Computed values

1. NaSrNpCl6 (P-31c): r2SCAN+U sizes of spin moments (with spin-orbit coupling, Np) 3.57 μB, net spin moment (with spin-orbit coupling) 3.88 μB per formula unit
2. monoclinic Na3Fe2(PO4)3 (#15): r2SCAN+U energy above hull 0.0 meV/atom, density 3.25 g/cm³
3. V5Ge2Si (#140): r²SCAN nearest neighbours (Si–Si) 2.37 Å, nearest neighbours (V–V) 2.37 Å, nearest neighbours (V–Ge) 2.52 Å
4. Rb2HgSnBr6 (#148): r2SCAN+rVV10 mean electron effective mass 0.26 electron masses
5. Sr2Ni3 (Cmce): r²SCAN absorption of a small sphere in water (400 to 700 nm) 19 μm²/μm³, absorption of a small sphere in water (700 to 1350 nm) 5.2 μm²/μm³
6. Ba2ScZn3Sn4 (#115): r²SCAN electrons per atom (filled shells, Sn 5s) 1.7, band centre from the Fermi level (filled shells, Sn 5s) -7.48 eV, electrons per atom (filled shells, Sn 5p) 3.7, band centre from the Fermi level (filled shells, Sn 5p) -2.51 eV
7. CrNi2Rh (#25): r²SCAN field gradient Vzz (Cr) 2.33 ×10²¹ V/m², field gradient's asymmetry (Cr) 0.77, quadrupole coupling size (Cr) 8.45 MHz, highest NQR line (Cr) 4.63 MHz, field gradient Vzz (Rh) 2.33 ×10²¹ V/m², field gradient's asymmetry (Rh) 0.23
8. AgMnCr4Se8 (#216): r²SCAN log moment slope with log volume 0.46, hydrostatic bulk modulus 73.1 GPa
9. Cs2PaO4 (#139): r²SCAN formation energy -2.66 eV per atom
10. Tl3Ce3ZrSe8 (#166): r2SCAN+rVV10 shifted to the HSE06 gap refractive index at 589 nm (across c) 2.75, refractive index at 589 nm (along c) 2.82
11. Rh3PdB2 (C2/m): r²SCAN interband ε2 (0.5 eV) 97, interband ε2 (0.75 eV) 51, interband ε2 (1 eV) 44, interband ε2 (1.25 eV) 37, interband ε2 (1.5 eV) 29, interband ε2 (2 eV) 18
12. aluminium vanadate (AlVO4) (#30): r²SCAN electron density of states mass 20 m_e, effective density of conduction states at 300 K 2.3e+21 per cm³, distance to the next conduction band 0.00 eV, hole mass 3.8 m_e, hole density of states mass 4.6 m_e, effective density of valence states at 300 K 2.5e+20 per cm³
13. CaCoIr (#74): r²SCAN absorption of a small sphere in water (400 to 700 nm) 16 μm²/μm³, absorption of a small sphere in water (700 to 1350 nm) 4.9 μm²/μm³
14. La4MnSi3O13 (#173): r2SCAN+U field gradient Vzz (Mn) -3.45 ×10²¹ V/m², field gradient's asymmetry (Mn) 0.00, quadrupole coupling size (Mn) 27.5 MHz, highest NQR line (Mn) 8.26 MHz, field gradient Vzz (Si) 1.37 ×10²¹ V/m², field gradient's asymmetry (Si) 0.92
15. BaCuZn (#194): r²SCAN unscreened plasma energy of free electrons 4.86 eV, least unscreened plasma energy over polarisations 4.12 eV, lowest plasmon 7.36 eV, plasmonic quality −ε1/ε2 at 633 nm 1.2, sunlight absorbed by an opaque piece 32 %, daylight through a 10 nm film 43 %
16. AgAuSn (R-3m): r²SCAN states at Fermi level with spin-orbit coupling 0.28 per eV per atom